First-principles data

formula & case & method & result \\
\hline
transition state for the gas-phase silylation reaction CuI + SiHCl$_{3}$ → Cu(SiCl$_{3}$) + HI & singlet path & ωB97X-D3(BJ) & H-I distance (forming bond) 2.23 Å; H-I Mayer bond order (forming bond) 0.24 \\
pre-reaction adduct of MoO$_{2}$I$_{2}$ and CH$_{3}$CH(CH$_{3}$)OH on the gas-phase protolysis path yielding MoO$_{2}$(CH$_{3}$CH(CH$_{3}$)O)I + HI & singlet & ωB97X-D3(BJ) & H-I distance (bond that the reaction forms) 2.76 Å; H-I Mayer bond order (bond that the reaction forms) 0.03 \\
first-order saddle point on the gas-phase protolysis pathway from TaI$_{5}$ + HBr to TaBrI$_{4}$ + HI & singlet path & ωB97X-D3(BJ) & H-I distance (forming bond) 1.84 Å; H-I Mayer bond order (forming bond) 0.51 \\